First-principles data

| Formula | Case | Method | Remark | F-H bond distance [Å] | Hydrogen-bond distance to the H of the donor O–H group [Å] | H···acceptor distance of the hydrogen bond donated to O [Å] | Δz above the uppermost heavy atom of the adsorbate-free surface [Å] |
|---|---|---|---|---|---|---|---|
| (0001)-oriented α-Al₂O₃ with its surface hydroxylated to 15.3 bridging OH per nm² | F atom (in HF, which has no bond to the surface; bonded to H; accepting an H bond from O, donating an H bond to O) of reacted atomic F (turned into HF (with H from the slab, with no bond to the surface)), adsorbate coverage of 0.73 per nm² | r²SCAN+rVV10 | other products may be lower | 0.97 | 2.06 | 1.54 | 2.2 |